## PtCo (Pmma)
r²SCAN results
abs(m_spin) on Co (SOC): 2.23 Bohr magnetons
abs(m_spin) on Pt (SOC): 0.44 Bohr magnetons
total spin magnetization with SOC: 2.53 μB per formula unit

## VCuTe₂ (P2₁/m)
r²SCAN results
abs(m_spin) on V (SOC): 2.10 Bohr magnetons
total spin magnetization with SOC: 2.03 μB per formula unit

## TiMnTe₄ (P3̄m1)
r2SCAN+rVV10 results
abs(m_spin) on Mn (SOC): 3.54 Bohr magnetons
total spin magnetization with SOC: 3.18 μB per formula unit

## Ru₁₉Yb₅P₁₂ (P6̄2m)
r²SCAN results
abs(m_spin) on Yb (SOC): 0.26 Bohr magnetons
total spin magnetization with SOC: 1.91 μB per formula unit

## IrRuCoNb (Pmmm)
r²SCAN results
abs(m_spin) on Co (SOC): 1.37 Bohr magnetons

## EuI2F (P63/mmc)
r2SCAN+rVV10 results
abs(m_spin) on Eu (SOC): 6.27 Bohr magnetons
abs(m_spin) on I (SOC): 0.09 Bohr magnetons
total spin magnetization with SOC: 6.27 μB per formula unit

## YW2Fe10 (Immm)
r²SCAN results
abs(m_spin) on Y (SOC): 0.30 Bohr magnetons
abs(m_spin) on W (SOC): 0.37 Bohr magnetons
total spin magnetization with SOC: 23.20 μB per formula unit

## NpZn₂TlBr₈ (R3̄)
r2SCAN+rVV10 results
abs(m_spin) on Np (SOC): 3.63 Bohr magnetons
total spin magnetization with SOC: 3.88 μB per formula unit

## TiSnTe2 (R-3m)
r2SCAN+rVV10 results
abs(m_spin) on Ti (SOC): 0.37 Bohr magnetons

## NiZnFrF₆ (Imma)
r2SCAN+U results
abs(m_spin) on Ni (SOC): 0.96 Bohr magnetons

## AlFeTa (Imma)
r²SCAN results
abs(m_spin) on Fe (SOC): 2.25 Bohr magnetons

## Co2RhPt3 (Cmmm)
r²SCAN results
abs(m_spin) on Rh (SOC): 0.95 Bohr magnetons
abs(m_spin) on Pt (SOC): 0.41 Bohr magnetons
total spin magnetization with SOC: 6.32 μB per formula unit